NH$_{2}$/NH-terminated β-Si$_{3}$N$_{4}$(0001) (6.0 and 6.0 nm⁻², respectively), reaction N-H* + YCp3 → N-Y(C5H5)2* + CpH (first ligand exchange), in-plane supercell area of 1.50 nm²; r²SCAN+rVV10; Hirshfeld net atomic charge of the reacting hydrogen in the activated complex 0.04 e; Hirshfeld net atomic charge of the reacting yttrium in the activated complex 0.72 e; E$_{HOMO}$ − E$_{vac}$ of the slab after the reaction step with any gaseous product removed -4.32 eV; lowest unoccupied eigenvalue of the final-state slab (E$_{vac}$ = 0, any gas-phase product removed) -1.87 eV; Δμ$_{⊥}$ per cell after the step vs. the surface before it (positive outward, any gas product removed) -0.06 e Å